First-principles data

Q: What does RPBE//r2SCAN+rVV10 give for the reaction SiH3CH3(g) → SiH2CH3* + H* (dissociative adsorption; SiH2CH3 goes to the Si atom and H to the Ga atom) at the two atoms of one dimer (bare Si and bare Ga) on 2×1 reconstruction of the clean Si(001) surface (A = 2.36 nm² per surface cell) (remark: not checked against measurements)?
A: The adsorption energy prior to reaction, negative for binding is 0.06 eV and the reaction energy ΔE, separated reactants → product is -0.78 eV.

Q: What does PBEsol ΔSCF on r2SCAN+rVV10 geometries give for a Si atom (in Cl2HSi; bonded to H and 2 Cl, and to O of the surface) of reacted SiHCl3 (split into Cl2HSi (on O) and Cl (on Ga)) on OH-terminated amorphous InGaZnO4 (6.9 OH nm⁻²) (adsorbed at an areal density of 0.86/nm²) (remark: not checked against measurements; one small patch, and a learned potential made the glass; the surface is metastable, as it has a lower form; other products may be lower)?
A: The shift in silicon 2p3/2 binding energy from that of silicon bonded to H and 3 Cl in SiHCl3 vapour is -1.70 eV.

Q: What does DFT-LDA give for Pca2₁ Hf0.5Zr0.5O2 with 6.25% Ga on cation sites, compensated by vacancies on 1.56% of O sites ((001) film, -2% biaxial strain, Hf15Zr15Ga2O63 SQS cell, single domain, axis 1 = long axis, axis 3 ∥ P (fluorite reference)) (remark: not checked against measurements)?
A: The d33,f along the film normal is -1.27 pm/V.

Task: estimate the r2SCAN-D4//ωB97X-D3(BJ) result for the gas-phase dissociative ionization e⁻ + BMe2(AsH3) → BMe2 + AsH3⁺ + 2 e⁻ (remark: not checked against measurements; the neutral has a lower form).
Answer: thermochemical threshold at 0 K 10.27 eV

Task: estimate the RPBE//rev-vdW-DF2 result for an adlayer of (CH3)3CN on Al-terminated Al3Ta(110) (1.86 nm² cell) (remark: not checked against measurements; the surface itself rearranges; at best metastable in rev-vdW-DF2; may be far too high, as forms that rebuild the surface were set aside).
Answer: integral formation energy per adsorbate at 5.4 nm⁻² coverage, vs. CH4(g), NH3(g) and H2(g) 6.35 eV

Q: What does PBEsol + Landauer transport give for bcc-Mo(110)/MoO2/bcc-Mo(110) with a roughly 14 Å melt-quenched MoO2 layer (minimum-energy sample out of 3 small ones, bottom layer first, close-packed directions ∥) (remark: the same calculation in r2SCAN missed its lab check on sharp joins of pure metals; a learned potential made the glass; its magnetic state is unsure)?
A: The spin-up specific resistance is 21.0 fΩ m² and the spin-down specific resistance is 33.3 fΩ m².

Task: estimate the HSE06 hybrid DFT result for H migration by the interstitial mechanism in HfSiO4 (I41/amd) (path: the lowest for long-range travel, charge -1) (remark: not checked against measurements).
Answer: lowest eigenvalue of the saddle-point elastic dipole tensor relative to the orientation-averaged ground state (positive for lattice expansion) -6.4 eV, ΔP_2 (ΔP_1 ≤ ΔP_2 ≤ ΔP_3), principal values of the saddle-point elastic dipole minus the orientation-averaged ground-state dipole, positive = expansive -1.6 eV and highest principal value of the activation elastic dipole tensor (saddle point minus orientation-averaged ground state, positive for expansion) 4.1 eV

Q: What does HSE06 on r2SCAN geometries give for a Ga atom (bonded to 5 O at 1.83 to 2.17 Å) in amorphous mixed oxide of indium, gallium and zinc in the atomic proportions 3:1:2 (melt-quench model no. 4, without defects) (remark: such values missed their lab check; a learned potential made the glass)?
A: The ⁷¹Ga quadrupole coupling constant (C_Q) is -22.1 MHz.

Q: What does HSE06 hybrid DFT give for Au3KSn3 (Pmmn) (r²SCAN geometry, a < b < c setting)?
A: The ballistic conductance per unit area across the (111) plane is 0.389 ×10¹⁵ S/m².

Q: What does spin-polarized r2SCAN+rVV10 on geometries relaxed without spin give for a ferroelectric Pca2_1 Hf0.5Zr0.5O2(001) film sandwiched between Ti-terminated TiN(111) electrodes under short-circuit conditions (8 cation planes thick, ordered alloy, rock-salt TiN strained to fit the film, abrupt single-domain model, polarization counted from cubic fluorite, with Ti in place of all the outermost cations at its top interface, polarized away from the top interface) (remark: the same calculation in HSE06 missed its lab check; the film became distorted at an interface)?
A: The Schottky barrier for electrons Φ_Bn (P away from the contact) is 1.29 eV, the electron injection barrier at the electrode to which the polarization points is 0.47 eV, the hole barrier Φ_h at the interface with negative bound polarization charge is 3.29 eV and the E_F − E_V at the interface that the polarisation points towards is 4.10 eV.

Task: estimate the r2SCAN with HSE06 band edges result for a titanium interstitial defect (Ti_{i}) in rhombohedral perovskite AlLaO3 (remark: a lower state may be missing; the guest may have taken a host atom's site; less sure for a partly filled d or f shell; r2SCAN misplaces the host's 4f levels; the host's gap may be too narrow).
Answer: (4+/2+) defect level above the top of the valence band 3.09 eV and (4+/2+) defect level below the bottom of the conduction band 2.23 eV

Task: estimate the r2SCAN meta-GGA result for a Ti atom (bonded to 5 N at 1.97 to 2.15 Å; in the electrode's outer plane) in a stack of MIM structure with a monoclinic HfO2(010) dielectric and TiN(001) electrodes (remark: one small model of the interface; the stack has a lower, rebuilt form).
Answer: ground-state net Bader charge on the titanium atom 1.81 e

Q: What does ωB97M-V//ωB97X-D3(BJ) give for gaseous Nb(NH2) (name: amidoniobium)?
A: The energy of the relaxed cation relative to the cation at the neutral geometry is -0.03 eV and the ΔE_relax (anion, neutral geometry → anion geometry) is -0.01 eV.

Task: estimate the rev-vdW-DF2 result for Ti(CH2)(CH3) adsorbed on Al-terminated Al3Ti(110) (remark: this method missed its lab check).
Answer: formation energy, ΔE_form, using solid Ti, CH4 gas and H2 gas as references 0.98 eV

Q: What does r2SCAN ΔSCF on HSE06 geometries give for a C atom (bonded to 4 Si at 1.85 to 1.90 Å; 3.2 Å from the defect's centre; 1.4 Å into the 4H-SiC from the interface at the Si face (0001) of 4H-SiC) at Si on C's site (charge 0; 1.1 Å into the 4H-SiC from the interface at the Si face (0001) of 4H-SiC) in a stack of 4H-SiC slab with SiO2-covered polar surfaces (remark: atoms' shifts narrowly missed their lab check; one small model of the interface)?
A: The C 1s binding energy shift with respect to the average in the interior of defect-free 4H-SiC is -0.07 eV.

Q: What does rev-vdW-DF2 give for the reaction MoH2Cp2* → MoH2(cyclo[CCHCHCHCH])(Cp)* + H* on Si-terminated Mo3Si(110)?
A: The C–H distance in the transition state, breaking bond is 1.33 angstrom, the modulus of the imaginary harmonic frequency of the transition structure on a rigid slab is 218 cm^-1, the net QTAIM charge on the adsorbate in the transition state is -0.81 e and the ZPVE correction to the forward barrier height is -0.12 eV.

Q: What does DD-PBE0 give for interstitial O in amorphous In-Ga-Zn-O with an In:Ga:Zn atomic ratio of 10:1:1 (site with a peroxide configuration at q = 0, one O bonded to two In (2.09, 2.24 Å), the other to Zn (2.06 Å) and In (2.14 Å)) (remark: a learned potential made the glass; not checked against measurements, and a related check on crystals missed; a single hole may be bound too weakly; one site in one model; a lower form of another sort isn't counted)?
A: The (0/-) defect level below the bottom of the conduction band is 0.55 eV, the (-/2-) defect level below the bottom of the conduction band is 1.57 eV, the (0/-) defect level above the top of the valence band is 2.30 eV and the (-/2-) defect level above the top of the valence band is 1.28 eV.

Task: estimate the LAK on r2SCAN geometries result for an O atom (bonded to 4 Zn; 3.32 Å from the defect) at interstitial H (charge +1; as a hydroxyl; nearest metals Zn at 2.4 Å, In at 2.8 Å, Zn at 2.8 Å, Zn at 2.8 Å and In at 2.9 Å) in amorphous In-Zn oxide (In:Zn = 1:5) (remark: such values missed their lab check; a learned potential made the glass; includes a lasting rearrangement of the glass).
Answer: NQCC C_Q for ¹⁷O 1.41 MHz

Q: What does DD-PBE0 on HSE06 geometries give for a fluorine atom occupying an oxygen lattice site (FO) in monoclinic O2Zr (P2_1/c) (charge 0, spin 1/2, on the O site with 3 Zr at a mean 2.09 Å, about C1 symmetry, nucleus: Zr with 7 O at 2.08 to 2.27 Å, 3.25 Å from the atom with the most spin)?
A: The integrated spin magnetization in the atom's Voronoi volume is 0.156 electrons.

Task: estimate the r2SCAN meta-GGA result for the substitutional-interstitial Zn-O pair (Zn on the Cu site) in Cu (Fm-3m) (cell with 108 lattice sites, defect–defect distance 4.03 Å, 1 bridging host atom, O 6-fold coordinated to Cu).
Answer: change in relaxation volume upon pair formation -0.3 Å³, largest displacement among the host lattice atoms 0.19 angstrom, net Bader charge of zinc 0.28 e, nearest Zn–Cu separation 2.45 angstrom, offset Δr(Zn) from the lattice site 0.04 angstrom and net Bader charge of oxygen -1.14 e

Task: estimate the r2SCAN ΔSCF on HSE06 geometries result for an O atom (bonded to 2 Ga at 1.80 to 1.91 Å and 1 Zn at 1.95 Å; 2.7 Å from the defect's centre; 5.6 Å into the amorphous InGa3Zn2O8 from the interface) at an O vacancy with added N (charge 0; spin moment 1 μB; 6.4 Å into the amorphous InGa3Zn2O8 from the interface) in a stack of amorphous HfO2 on amorphous InGa3Zn2O8 (remark: atoms' shifts narrowly missed their lab check; one small model of the interface; the mean of any spin-split line).
Answer: O 1s CLS vs. mean BE inside defect-free a-InGa3Zn2O8 -0.05 eV

Task: estimate the ωB97M-V//r2SCAN+rVV10 result for the reaction Hf(hfac)* + F* + Hhfac(g) → Hf(hfac)2* + HF(g) at the added Hf atom (originally bonded to 6 F) on HfF4(100) with one added HfF4 unit (1.52 nm² cell) (remark: not checked against measurements).
Answer: ΔE of ligand uptake -0.67 eV

Task: estimate the r2SCAN+rVV10 result for the reaction O-GaMe2* + H2O + H2O → O-GaMe(OH)* + CH4 + H2O (co-reactant's ligand exchange; following O-H* + GaMe3 → O-GaMe2* + CH4; the grafted Ga is bonded to one O and one OH of the surface) on α-cristobalite SiO2(101) with single silanols (one OH per surface Si) at 4.9 per nm² (A = 1.63 nm² per surface cell).
Answer: R(H-O) in the transition-state geometry, new bond 1.00 angstrom, R(H-C) in the transition-state geometry, new bond 1.41 angstrom, R(Ga-O) in the transition-state geometry, new bond 1.89 angstrom, R(O-H) in the transition-state geometry, shorter of the two bonds broken 1.25 angstrom, TS bond length of the longer of the two O–H bonds that are cleaved 1.65 angstrom and TS bond length of the Ga–C bond that is cleaved 2.13 angstrom

Task: estimate the harmonic transition-state theory on RPBE//rev-vdW-DF2 result for the reaction CH3NH* → CH3N* + H* on Si/Ti-terminated Ti5Si3(0001) (remark: the program warned about an electronic state; its magnetic state may differ from rev-vdW-DF2's).
Answer: log10 of the site-normalized backward rate constant in s⁻¹ at unit coverages, 300 °C -5.3